Simulation summary

- orthorhombic In3BP3Sb in Amm2: DFT-r2SCAN electron effective mass 0.08 m_e
- tetragonal Ba2AlTaO6 in P4/mmm: DFT-r2SCAN (remark: doubtful) electron effective mass 0.44 m_e
- triclinic NaCuHgSnSSe3 in P1: HISS+SOC electron effective mass 0.15 m_e
- monoclinic Th4N4Cl3F in Cm: DFT-r2SCAN (remark: doubtful: two programs disagree under PBEsol) electron effective mass 1.16 m_e
- orthorhombic SnPb5SiO8 in Imm2: DFT-PBEsol electron effective mass 0.45 m_e
- tetragonal CuScSe2 in I-42d: DFT (LDA) electron effective mass 0.95 m_e
- tetragonal K2TeBr4I2 in I4/mmm: DFT (LDA) electron effective mass 0.32 m_e
- trigonal K6O2Te in P-31m: DFT-r2SCAN electron effective mass 0.38 m_e
- tetragonal AgAlSnTe4 in I-4: DFT-r2SCAN electron effective mass 0.40 m_e
- orthorhombic KH2I in Pmmn: r2SCAN+D3(BJ) (remark: doubtful) electron effective mass 0.45 m_e
- In3ScO6 in R-3: DFT-r2SCAN electron effective mass 0.27 m_e
- BaCdO2 in P3121: DFT-PBEsol electron effective mass 0.41 m_e
- orthorhombic BeHg2Se3 in Cmc21: optPBE-vdW (remark: doubtful: the gap is so narrow that the bands may be inverted) electron effective mass 0.03 m_e
- trigonal Na2CdTe2 in P3m1: DFT-PBEsol electron effective mass 0.08 m_e
- orthorhombic Ag3NbS2Te2 in Cmm2: DFT-PBEsol electron effective mass 1.01 m_e
- Ge3S5Se in R3: r2SCAN+SOC electron effective mass 0.36 m_e